Simulation summary

## In1 Se4 Sn2 (No. 122)
PBEsol results
lattice parameter a: 9.858 Å
unit cell dimension c: 7.985 Å